Relaxed structures from a DFT study of these cases:
- a Ga dangling bond (backed by three N) with added F near the interface of SiO2 on GaN(1-100)
- a Ga dangling bond (backed by three N) near the interface of SiO2 on GaN(1-100)

They can include metastable forms and reference structures, such as a clean host or a free molecule. Learned potentials proposed many of the starting structures, and made any amorphous part.

A periodic cell (FGa80H3N80O70Si35, charge +1, net moment 1 μB), relaxed in r2SCAN:
269
Lattice="12.7344 0 0 0 10.3688 0 -0.7418 0.9081 25.2844" pbc="T T T"
N 10.904 4.71 0.424
Ga 10.917 2.741 0.599
N 4.561 4.841 0.627
Ga 10.933 7.949 0.628
Ga 1.389 8.047 0.601
N 10.849 9.901 0.633
N 1.461 10.035 0.596
Ga 1.404 2.797 0.687
N 7.713 4.611 0.706
N 1.393 4.75 0.671
Ga 4.586 2.884 0.801
Ga 7.737 8.048 0.822
Ga 4.539 8.07 0.79
N 4.622 10.021 0.82
Ga 7.728 2.698 0.944
N 7.702 9.989 0.893
Ga 12.519 0.241 1.492
Ga 9.341 5.353 1.541
Ga 12.482 5.429 1.472
N 12.515 2.189 1.582
Ga 6.163 5.413 1.646
Ga 2.963 5.481 1.594
N 9.347 7.307 1.62
N 12.542 7.382 1.583
Ga 9.353 0.221 1.714
Ga 2.984 0.283 1.688
N 2.978 2.233 1.688
N 9.407 2.16 1.72
N 2.917 7.424 1.671
N 6.145 7.362 1.682
Ga 6.145 0.277 1.827
N 6.106 2.21 1.836
Ga 12.51 2.822 3.417
N 2.967 4.808 3.437
N 9.347 4.773 3.419
N 12.503 4.785 3.352
Ga 12.529 8.007 3.419
N 12.524 9.969 3.374
Ga 9.371 2.82 3.518
Ga 2.963 2.852 3.504
N 6.148 4.8 3.495
Ga 2.935 8.024 3.498
Ga 6.146 7.997 3.529
Ga 9.357 7.968 3.47
N 9.35 9.926 3.519
N 2.963 9.98 3.499
Ga 6.144 2.85 3.609
N 6.147 9.945 3.603
Ga 1.348 5.425 4.338
Ga 10.944 5.413 4.345
Ga 1.349 0.246 4.368
Ga 7.769 0.223 4.447
Ga 10.961 0.22 4.378
N 1.354 2.201 4.385
N 7.773 2.182 4.447
N 10.959 2.176 4.413
Ga 4.542 5.437 4.399
Ga 7.766 5.417 4.385
N 1.351 7.377 4.414
N 4.533 7.383 4.426
N 7.76 7.363 4.416
N 10.957 7.364 4.391
Ga 4.537 0.244 4.453
N 4.533 2.197 4.462
Ga 1.357 2.829 6.218
Ga 10.937 2.822 6.236
N 1.358 4.784 6.195
N 4.554 4.788 6.242
N 7.759 4.778 6.231
N 10.932 4.778 6.202
Ga 1.364 8.011 6.246
Ga 10.95 8.002 6.232
N 1.362 9.966 6.216
N 10.947 9.955 6.227
Ga 4.548 2.835 6.273
Ga 7.765 2.824 6.267
Ga 4.54 8.011 6.264
Ga 7.756 8.003 6.253
N 4.541 9.961 6.275
N 7.757 9.954 6.275
Ga 2.945 5.424 7.133
Ga 6.162 5.418 7.144
Ga 12.512 5.417 7.144
N 2.945 2.186 7.151
N 6.16 2.187 7.166
N 9.353 2.183 7.187
N 12.515 2.182 7.161
Ga 9.352 5.412 7.151
N -0.205 7.37 7.207
N 2.946 7.376 7.203
N 6.145 7.369 7.166
N 9.36 7.364 7.161
Ga -0.211 10.597 7.158
Ga 2.942 10.601 7.157
Ga 6.148 10.599 7.155
Ga 9.359 10.596 7.157
Ga -0.232 2.824 8.981
Ga 2.953 2.827 8.965
Ga 6.165 2.829 8.988
Ga 9.339 2.823 9.021
N -0.229 4.78 8.993
N 2.946 4.784 8.973
N 6.168 4.782 8.992
N 9.347 4.774 9.001
Ga 6.142 8.005 8.997
Ga 9.362 8.005 8.988
N -0.208 9.954 9.003
N 2.949 9.958 8.997
N 6.143 9.954 8.984
N 9.348 9.961 8.996
Ga -0.193 8.005 9.052
Ga 2.948 8.013 9.05
N 1.365 2.163 9.867
N 4.56 2.172 9.867
N 10.928 2.188 9.95
Ga 1.359 5.438 9.9
Ga 4.554 5.424 9.861
Ga 7.763 5.395 9.934
N 7.755 7.348 9.872
Ga 1.376 10.572 9.937
Ga 4.548 10.585 9.892
Ga 7.733 10.612 9.875
Ga 10.939 10.598 9.914
N 7.736 2.199 9.959
Ga 10.923 5.401 9.95
N 4.545 7.375 9.975
N 10.944 7.355 9.959
N 1.391 7.385 10.082
Ga 1.362 2.849 11.638
Ga 4.555 2.828 11.659
N 1.345 4.812 11.717
N 4.559 4.786 11.671
Ga 7.763 8.019 11.653
N 4.54 9.941 11.727
N 10.942 9.941 11.738
N 7.714 9.965 11.682
Ga 7.713 2.825 11.813
Ga 10.932 2.839 11.781
N 7.781 4.768 11.807
N 10.901 4.786 11.809
Ga 4.583 8.008 11.818
Ga 10.94 7.992 11.777
N 1.387 9.918 11.79
Ga 1.375 7.992 11.991
N 2.947 2.21 12.534
N -0.17 2.134 12.623
Ga 2.971 5.363 12.62
N 6.23 7.321 12.64
Ga 9.319 10.576 12.599
N 6.084 2.135 12.73
N 9.331 2.139 12.652
Ga 6.142 5.358 12.653
N 9.306 7.414 12.665
Ga -0.218 10.539 12.704
Ga 6.14 10.545 12.666
Ga 2.973 10.6 12.711
Ga -0.227 5.354 12.76
Ga 9.34 5.432 12.816
N -0.253 7.311 12.921
N 3.092 7.339 13.082
H 9.357 2.411 13.637
Si 2.892 2.857 14.173
O 2.899 4.445 14.162
O 5.943 4.408 14.196
O 6.034 9.544 14.207
O 9.131 9.775 14.198
Si 0.034 2.745 14.254
Si 5.747 2.828 14.335
O -0.163 4.33 14.267
Si 6.357 7.976 14.271
Si 9.203 8.18 14.268
O -0.198 9.61 14.284
Si 12.142 8.075 14.525
O 9.505 5.054 14.593
O 1.512 2.271 14.789
O 4.261 2.318 14.834
Si 3.591 7.398 14.79
O 7.807 7.609 14.909
O 5.169 7.145 15.017
O 10.596 7.771 14.953
H 3.383 9.79 15.014
O 11.649 1.916 15.067
O 6.667 2.145 15.436
O 3.586 9.002 15.597
O 2.782 6.491 15.82
O 0.154 7.399 15.781
Si 9.385 4.724 16.163
O 7.918 4.14 16.471
Si 11.38 2.3 16.613
O 10.41 3.559 16.616
Si 7.293 2.711 16.812
O 8.274 1.49 17.123
O 0.062 2.717 17.26
O 9.618 5.893 17.253
Si 3.891 9.248 17.341
O 10.796 1.045 17.438
Si 0.074 7.633 17.396
Si 2.766 6.444 17.461
O 0.368 9.219 17.579
O 2.751 10.35 17.58
O 3.674 7.745 17.838
O 1.255 6.666 17.961
O 5.277 9.719 18
O 6.324 2.979 18.057
O 3.416 5.138 18.129
Si 9.367 1.087 18.204
O 11.469 7.323 18.211
Si 1.413 10.036 18.482
Si 10.11 6.551 18.64
Si 0.435 2.548 18.823
O 9.027 10.028 18.793
O 0.842 1.013 19.105
O 1.64 3.526 19.121
O 8.922 7.517 19.148
O 9.396 2.249 19.332
O 4.154 2.83 19.32
Si 3.117 4.056 19.324
Si 5.744 2.607 19.507
O 1.895 9.026 19.614
Si 5.646 9.904 19.625
O 11.931 2.965 19.742
O 6.062 1.069 19.85
Si 8.555 8.914 19.846
O 10.443 5.61 19.936
O 6.934 9.006 20.031
Si 10.587 2.405 20.428
O 4.312 9.608 20.507
O 6.365 3.481 20.719
O 3.189 4.702 20.787
Si 2.926 8.8 20.825
O 10.899 0.918 20.942
O 3.331 7.258 20.852
O 8.179 5.351 21.167
O 5.51 5.895 21.225
O 9.419 9.113 21.213
Si 9.778 5.091 21.335
O 10.089 3.504 21.49
Si 6.697 4.83 21.545
Si 3.91 5.929 21.513
O 12.057 8.994 21.763
Si 10.712 9.922 21.793
O 2.048 9.159 22.112
O 10.379 5.771 22.708
Si 0.575 9.3 22.784
O 3.481 5.836 23.08
O 0.315 10.887 23.103
O 6.682 4.684 23.163
O 10.539 10.436 23.308
O 2.626 0.887 23.839
O 8.237 11.152 23.777
O 8.288 6.562 23.949
O 5.415 11.095 23.863
Si 9.89 6.464 24.102
O 0.555 8.438 24.146
O 5.625 6.813 24.16
Si 9.763 1.071 24.271
Si 1.095 1.296 24.256
Si 6.898 5.854 24.256
F 7.086 8.88 24.345
O 10.148 2.627 24.364
O 0.791 2.859 24.366
Si 4.033 6.633 24.365
O 10.449 7.928 24.359
Si 6.86 1.162 24.514
Si 4.027 1.317 24.489
O 4.046 2.913 24.537
O 3.465 8.112 24.511
O 6.904 2.74 24.676
H 0.683 5.995 24.988

A periodic cell (FGa80H3N80O70Si35, charge +1, net moment 1 μB), relaxed in r2SCAN:
269
Lattice="12.7344 0 0 0 10.3688 0 -0.7418 0.9081 25.2844" pbc="T T T"
N 10.908 4.71 0.422
Ga 10.923 2.744 0.595
N 4.566 4.843 0.631
Ga 10.939 7.95 0.622
Ga 1.394 8.05 0.595
N 10.854 9.903 0.634
N 1.465 10.039 0.598
Ga 1.408 2.801 0.685
N 7.717 4.612 0.705
N 1.399 4.754 0.67
Ga 4.59 2.889 0.802
Ga 7.742 8.05 0.822
Ga 4.543 8.071 0.788
N 4.627 10.023 0.823
Ga 7.732 2.703 0.945
N 7.707 9.991 0.897
Ga 12.525 0.244 1.489
Ga 9.346 5.356 1.535
Ga 12.486 5.434 1.467
N 12.521 2.193 1.584
Ga 6.168 5.417 1.644
Ga 2.968 5.487 1.593
N 9.352 7.311 1.62
N 12.547 7.386 1.583
Ga 9.36 0.223 1.712
Ga 2.987 0.287 1.687
N 2.982 2.236 1.691
N 9.412 2.163 1.721
N 2.921 7.429 1.674
N 6.15 7.367 1.685
Ga 6.149 0.28 1.827
N 6.11 2.213 1.841
Ga 12.516 2.83 3.416
N 2.972 4.816 3.439
N 9.352 4.78 3.418
N 12.509 4.792 3.352
Ga 12.535 8.013 3.417
N 12.531 9.976 3.376
Ga 9.376 2.828 3.517
Ga 2.967 2.86 3.504
N 6.153 4.808 3.496
Ga 2.94 8.031 3.498
Ga 6.152 8.003 3.53
Ga 9.363 7.974 3.469
N 9.356 9.932 3.521
N 2.969 9.987 3.502
Ga 6.15 2.86 3.61
N 6.152 9.952 3.607
Ga 1.353 5.435 4.339
Ga 10.95 5.422 4.344
Ga 7.774 0.232 4.447
Ga 10.968 0.228 4.377
Ga 1.355 0.255 4.368
N 1.359 2.21 4.388
N 7.779 2.19 4.448
N 10.965 2.184 4.413
Ga 4.547 5.446 4.4
Ga 7.772 5.426 4.385
N 1.356 7.386 4.416
N 4.538 7.392 4.428
N 7.766 7.372 4.417
N 10.963 7.372 4.391
Ga 4.542 0.253 4.453
N 4.538 2.206 4.465
Ga 1.363 2.842 6.22
Ga 10.941 2.835 6.236
N 1.365 4.797 6.197
N 4.559 4.801 6.244
N 7.764 4.79 6.233
N 10.939 4.789 6.203
Ga 1.369 8.021 6.249
Ga 10.957 8.011 6.233
N 1.369 9.978 6.219
N 10.954 9.966 6.227
Ga 4.554 2.849 6.276
Ga 7.771 2.837 6.269
Ga 4.546 8.021 6.267
Ga 7.761 8.012 6.255
N 4.547 9.972 6.278
N 7.761 9.965 6.277
Ga 2.951 5.438 7.137
Ga 6.168 5.431 7.149
Ga 12.518 5.43 7.147
N 2.951 2.199 7.152
N 6.165 2.199 7.167
N 9.359 2.195 7.185
N 12.521 2.194 7.161
Ga 9.359 5.424 7.153
N -0.199 7.383 7.208
N 2.952 7.39 7.206
N 6.15 7.382 7.168
N 9.367 7.376 7.158
Ga -0.205 10.61 7.157
Ga 2.949 10.616 7.158
Ga 6.154 10.613 7.156
Ga 9.366 10.609 7.156
Ga -0.229 2.841 8.983
Ga 2.96 2.845 8.969
Ga 6.172 2.846 8.993
Ga 9.345 2.838 9.022
N -0.22 4.795 8.995
N 2.953 4.799 8.975
N 6.172 4.797 8.994
N 9.354 4.787 9
Ga 6.147 8.015 9.005
Ga 9.371 8.016 8.988
N -0.202 9.966 9.002
N 2.957 9.972 9.002
N 6.148 9.967 8.988
N 9.356 9.973 8.992
Ga -0.183 8.014 9.059
Ga 2.955 8.023 9.059
N 1.371 2.179 9.865
N 4.566 2.188 9.867
N 10.934 2.201 9.946
Ga 4.559 5.442 9.873
Ga 7.771 5.408 9.938
Ga 1.368 5.456 9.91
N 7.764 7.361 9.865
Ga 1.378 10.591 9.929
Ga 4.558 10.604 9.892
Ga 7.745 10.628 9.875
Ga 10.943 10.612 9.915
N 7.743 2.213 9.956
Ga 10.93 5.414 9.954
N 4.551 7.393 9.98
N 10.952 7.368 9.956
N 1.399 7.403 10.086
Ga 1.366 2.875 11.64
Ga 4.564 2.853 11.664
N 1.359 4.831 11.723
N 4.56 4.805 11.68
Ga 7.773 8.032 11.651
N 4.541 9.954 11.731
N 7.725 9.979 11.673
N 10.949 9.951 11.731
Ga 7.719 2.839 11.818
Ga 10.937 2.852 11.782
N 7.786 4.779 11.803
N 10.908 4.797 11.808
Ga 4.578 8.01 11.844
Ga 10.953 8 11.779
N 1.391 9.928 11.783
Ga 1.405 7.995 12.021
N 2.952 2.216 12.519
N -0.165 2.145 12.614
N 9.338 2.149 12.65
N 6.245 7.335 12.622
Ga 2.973 10.635 12.645
Ga 9.326 10.586 12.6
N 6.091 2.143 12.721
Ga 2.982 5.407 12.656
Ga 6.149 5.377 12.66
N 9.318 7.424 12.658
Ga -0.218 10.551 12.705
Ga 6.156 10.554 12.67
Ga -0.219 5.366 12.765
Ga 9.345 5.443 12.818
N -0.245 7.321 12.916
N 3.095 7.368 13.096
H 9.37 2.42 13.635
Si 2.892 2.856 14.172
O 2.881 4.439 14.157
O 5.962 4.409 14.187
O 6.082 9.548 14.19
O 9.148 9.782 14.194
H 2.984 10.213 14.178
Si 0.035 2.749 14.253
Si 5.755 2.833 14.333
O -0.168 4.333 14.262
Si 6.367 7.975 14.269
Si 9.213 8.186 14.266
O -0.195 9.614 14.273
Si 12.154 8.078 14.527
O 9.493 5.048 14.587
O 1.511 2.264 14.773
O 4.269 2.327 14.815
Si 3.61 7.487 14.874
O 7.823 7.606 14.899
O 10.605 7.772 14.946
O 5.192 7.11 14.969
O 11.644 1.915 15.051
O 6.675 2.144 15.426
O 3.625 8.966 15.621
O 2.825 6.461 15.83
O 0.163 7.385 15.768
Si 9.375 4.718 16.161
O 7.911 4.134 16.477
Si 11.372 2.292 16.602
O 10.4 3.549 16.599
Si 7.282 2.705 16.816
O 8.256 1.48 17.13
O 0.051 2.709 17.248
O 9.614 5.886 17.246
Si 3.876 9.218 17.254
O 10.781 1.034 17.416
Si 0.087 7.611 17.39
Si 2.779 6.44 17.47
O 0.376 9.195 17.566
O 2.762 10.334 17.614
O 1.247 6.622 17.947
O 3.637 7.748 17.902
O 5.268 9.684 17.958
O 6.306 2.977 18.053
O 3.422 5.129 18.15
Si 9.36 1.077 18.198
O 11.473 7.308 18.198
Si 1.421 10.014 18.474
Si 10.113 6.546 18.632
Si 0.433 2.525 18.81
O 9.035 10.019 18.792
O 0.816 0.988 19.088
O 1.638 3.5 19.108
O 8.927 7.509 19.147
O 9.398 2.241 19.324
O 4.148 2.821 19.345
Si 3.107 4.045 19.33
Si 5.735 2.582 19.505
O 1.837 9.008 19.642
Si 5.622 9.875 19.568
O 11.931 2.954 19.734
O 6.049 1.041 19.821
Si 8.542 8.906 19.838
O 10.437 5.6 19.929
O 6.923 8.993 20.006
Si 10.588 2.397 20.419
O 4.298 9.586 20.479
O 6.372 3.448 20.723
O 3.155 4.683 20.802
Si 2.913 8.788 20.809
O 10.894 0.914 20.948
O 3.314 7.244 20.872
O 8.171 5.338 21.166
O 5.492 5.861 21.225
O 9.408 9.108 21.211
Si 9.771 5.08 21.324
O 10.088 3.496 21.485
Si 6.689 4.807 21.538
Si 3.89 5.91 21.513
O 12.053 8.989 21.768
Si 10.705 9.913 21.786
O 2.058 9.158 22.12
O 10.37 5.764 22.702
Si 0.581 9.297 22.776
O 3.481 5.819 23.091
O 0.315 10.885 23.106
O 6.685 4.678 23.163
O 10.537 10.425 23.308
O 2.629 0.891 23.843
O 8.241 11.16 23.781
O 5.418 11.093 23.867
O 8.287 6.569 23.955
Si 9.89 6.462 24.093
O 0.555 8.439 24.145
Si 6.899 5.853 24.248
O 5.627 6.816 24.164
Si 9.77 1.07 24.266
Si 1.097 1.296 24.252
F 7.088 8.89 24.345
O 10.158 2.625 24.366
O 0.794 2.861 24.368
Si 4.034 6.631 24.361
O 10.456 7.922 24.36
Si 6.863 1.159 24.515
Si 4.031 1.317 24.489
O 4.055 2.914 24.542
O 3.464 8.109 24.516
O 6.9 2.739 24.682
H 0.69 5.999 24.987

A periodic cell (FGa80H3N80O70Si35, charge +2), relaxed in r2SCAN:
269
Lattice="12.7344 0 0 0 10.3688 0 -0.7418 0.9081 25.2844" pbc="T T T"
N 10.915 4.707 0.423
Ga 10.932 2.743 0.59
N 4.572 4.841 0.635
Ga 10.947 7.949 0.614
Ga 1.4 8.05 0.592
N 10.863 9.902 0.633
N 1.473 10.038 0.599
Ga 1.414 2.802 0.682
N 7.724 4.61 0.707
N 1.406 4.754 0.669
Ga 4.592 2.89 0.8
Ga 7.745 8.046 0.817
Ga 4.548 8.069 0.784
N 4.633 10.02 0.821
Ga 7.734 2.704 0.941
N 7.714 9.99 0.896
Ga 12.533 0.242 1.486
Ga 9.354 5.354 1.528
Ga 12.492 5.433 1.462
N 12.528 2.191 1.586
Ga 6.175 5.416 1.641
Ga 2.974 5.487 1.592
N 9.36 7.31 1.616
N 12.554 7.386 1.583
Ga 9.368 0.219 1.706
Ga 2.995 0.285 1.685
N 2.989 2.235 1.692
N 9.418 2.16 1.717
N 2.926 7.429 1.676
N 6.156 7.366 1.685
Ga 6.156 0.277 1.824
N 6.115 2.21 1.842
Ga 12.519 2.833 3.414
N 2.976 4.817 3.439
N 9.357 4.782 3.417
N 12.514 4.795 3.351
Ga 12.538 8.014 3.415
N 12.536 9.978 3.376
Ga 9.376 2.832 3.513
Ga 2.969 2.863 3.504
N 6.157 4.81 3.497
Ga 2.942 8.034 3.498
Ga 6.154 8.004 3.528
Ga 9.367 7.975 3.465
N 9.361 9.934 3.519
N 2.973 9.989 3.502
Ga 6.15 2.864 3.611
N 6.156 9.954 3.606
Ga 1.357 5.437 4.34
Ga 10.955 5.424 4.343
Ga 7.78 0.234 4.445
Ga 10.974 0.23 4.375
Ga 1.36 0.258 4.369
N 1.363 2.212 4.388
N 7.783 2.192 4.445
N 10.968 2.186 4.41
Ga 4.551 5.449 4.4
Ga 7.777 5.429 4.385
N 1.359 7.389 4.416
N 4.542 7.395 4.428
N 7.771 7.375 4.415
N 10.966 7.375 4.388
Ga 4.547 0.256 4.453
N 4.542 2.209 4.465
Ga 1.361 2.848 6.222
Ga 10.938 2.841 6.236
N 1.365 4.801 6.196
N 4.56 4.806 6.243
N 7.764 4.794 6.231
N 10.939 4.794 6.201
Ga 10.957 8.015 6.232
N 1.37 9.983 6.219
N 10.955 9.971 6.224
Ga 7.769 2.843 6.27
Ga 4.552 2.855 6.279
Ga 1.368 8.026 6.25
Ga 4.545 8.026 6.269
Ga 7.761 8.017 6.255
N 4.548 9.977 6.278
N 7.762 9.97 6.275
Ga 2.951 5.444 7.139
Ga 12.519 5.436 7.149
N 2.95 2.204 7.151
N 6.165 2.204 7.164
N 9.358 2.2 7.181
N 12.519 2.199 7.158
Ga 6.168 5.438 7.151
Ga 9.36 5.43 7.155
N -0.2 7.388 7.205
N 2.952 7.395 7.204
N 6.151 7.388 7.165
N 9.366 7.381 7.155
Ga -0.204 10.615 7.159
Ga 2.95 10.621 7.161
Ga 6.155 10.62 7.157
Ga 9.368 10.615 7.157
Ga -0.235 2.848 8.986
Ga 9.34 2.845 9.023
Ga 2.955 2.852 8.973
Ga 6.167 2.854 8.995
N -0.224 4.801 8.992
N 2.95 4.805 8.974
N 6.168 4.803 8.992
N 9.351 4.793 8.997
Ga 6.143 8.022 9.008
Ga 9.368 8.022 8.99
N -0.206 9.972 8.999
N 2.953 9.978 9
N 6.144 9.973 8.985
N 9.353 9.979 8.988
Ga -0.187 8.02 9.062
Ga 2.95 8.03 9.062
N 1.365 2.184 9.861
N 4.562 2.194 9.862
N 10.928 2.206 9.942
Ga 4.557 5.45 9.876
Ga 7.768 5.415 9.941
Ga 1.365 5.464 9.912
N 7.761 7.367 9.86
Ga 1.375 10.596 9.935
Ga 4.554 10.61 9.897
Ga 7.742 10.634 9.876
Ga 10.94 10.618 9.917
N 7.739 2.219 9.951
Ga 10.927 5.421 9.957
N 4.548 7.4 9.976
N 10.948 7.374 9.953
N 1.395 7.408 10.081
Ga 1.359 2.879 11.643
Ga 4.555 2.857 11.667
N 1.353 4.834 11.72
N 4.554 4.809 11.678
Ga 7.769 8.037 11.652
N 4.531 9.96 11.727
N 7.72 9.983 11.669
N 10.942 9.956 11.728
Ga 7.711 2.844 11.82
Ga 10.931 2.857 11.786
N 7.781 4.784 11.799
N 10.903 4.802 11.804
Ga 4.569 8.019 11.849
Ga 10.949 8.005 11.782
N 1.383 9.935 11.776
Ga 1.401 8.004 12.029
N 2.944 2.22 12.511
N -0.173 2.149 12.61
N 9.33 2.154 12.647
N 6.24 7.339 12.614
Ga 9.321 10.591 12.602
N 6.084 2.146 12.717
Ga 2.977 5.416 12.657
Ga 6.143 5.383 12.661
N 9.312 7.427 12.654
Ga -0.222 10.556 12.706
Ga 2.965 10.634 12.668
Ga 6.147 10.558 12.67
Ga -0.223 5.372 12.767
Ga 9.339 5.447 12.821
N -0.251 7.324 12.913
N 3.088 7.373 13.095
H 9.357 2.427 13.633
Si 2.883 2.859 14.169
O 2.87 4.443 14.152
O 5.962 4.409 14.182
O 6.076 9.547 14.183
O 9.139 9.783 14.192
H 2.948 10.225 14.178
Si 0.026 2.75 14.254
Si 5.749 2.834 14.336
O -0.179 4.335 14.258
Si 6.361 7.974 14.267
Si 9.207 8.188 14.267
O -0.205 9.615 14.269
Si 12.148 8.079 14.53
O 9.492 5.04 14.584
O 1.502 2.268 14.768
O 4.26 2.333 14.809
Si 3.607 7.488 14.884
O 7.816 7.603 14.894
O 10.599 7.772 14.944
O 11.636 1.912 15.047
O 5.188 7.099 14.954
O 6.664 2.139 15.428
O 3.64 8.956 15.639
O 2.825 6.455 15.834
O 0.161 7.384 15.765
Si 9.371 4.709 16.161
O 7.906 4.125 16.468
Si 11.368 2.282 16.603
O 10.397 3.541 16.598
Si 7.28 2.696 16.817
O 8.255 1.47 17.123
O 0.049 2.698 17.246
O 9.61 5.88 17.242
Si 3.88 9.205 17.269
O 10.779 1.023 17.414
Si 0.088 7.602 17.39
Si 2.777 6.43 17.475
O 0.383 9.184 17.567
O 2.769 10.323 17.631
O 1.243 6.609 17.945
O 3.633 7.736 17.919
O 5.274 9.67 17.969
O 6.314 2.97 18.062
Si 9.357 1.066 18.194
O 3.421 5.117 18.151
O 11.469 7.303 18.192
Si 1.422 10.005 18.481
Si 10.111 6.54 18.627
Si 0.432 2.515 18.808
O 9.031 10.01 18.794
O 0.81 0.978 19.091
O 1.639 3.487 19.111
O 8.925 7.499 19.147
O 9.396 2.23 19.322
Si 3.107 4.032 19.33
O 4.152 2.812 19.35
Si 5.738 2.573 19.51
Si 5.627 9.866 19.576
O 11.929 2.947 19.731
O 1.83 9.002 19.656
O 6.052 1.032 19.83
Si 8.541 8.896 19.838
O 10.438 5.593 19.925
O 6.924 8.984 20.02
Si 10.586 2.391 20.414
O 4.302 9.576 20.487
O 6.374 3.439 20.733
O 3.155 4.673 20.804
Si 2.916 8.782 20.811
O 3.307 7.237 20.894
O 10.893 0.911 20.956
O 8.172 5.337 21.169
O 5.493 5.854 21.235
O 9.411 9.097 21.212
Si 9.771 5.072 21.315
O 10.084 3.489 21.483
Si 6.692 4.801 21.537
Si 3.89 5.897 21.514
O 12.056 8.984 21.769
Si 10.704 9.906 21.78
O 2.065 9.162 22.129
O 10.369 5.754 22.701
Si 0.584 9.296 22.768
O 3.492 5.802 23.098
O 0.314 10.881 23.113
O 6.698 4.68 23.17
O 10.54 10.408 23.311
O 2.635 0.896 23.842
O 8.252 11.169 23.779
O 5.424 11.085 23.864
O 8.294 6.587 23.972
Si 9.899 6.458 24.085
O 0.562 8.434 24.143
Si 1.102 1.297 24.249
Si 6.907 5.859 24.245
O 5.634 6.823 24.178
Si 9.784 1.067 24.259
F 7.092 8.908 24.34
O 10.175 2.621 24.366
O 0.802 2.861 24.37
Si 4.04 6.625 24.358
O 10.48 7.912 24.364
Si 6.868 1.147 24.507
Si 4.039 1.313 24.484
O 4.074 2.911 24.546
O 3.46 8.101 24.519
O 6.895 2.732 24.683
H 0.699 5.995 24.985
